formula  space group  system  functional  remark  isotropic ⁷³Ge hyperfine constant [MHz]  uniaxial part (A∥ − A<sub>iso</sub>)/2 of the Ge-73 hyperfine tensor [MHz]
Ge  -  lattice vacancy neighboring F at an interstitial site, at the measured lattice, charge -1, spin 1, about Cs symmetry, nucleus: Ge with 4 Ge at 2.45 to 2.50 Å, 2.5 Å from the atom with the most spin, mean of 2 alike  PBEsol on HSE06 geometries  the ground state is unsure; probably depends on the cell's size; not a gapped ground state in this method; the isotropic part lacks core polarization  -6.81  -0.56
alpha-quartz GeO2  P3121  Ti on Ge's site, charge +1, spin 1/2, about C1 symmetry, nucleus: Ge with 4 O at 1.73 to 1.75 Å, 3.64 Å from the atom with the most spin  DD-PBE0 on HSE06 geometries  a lower, rearranged state exists; the isotropic part lacks core polarization  0.84  -0.05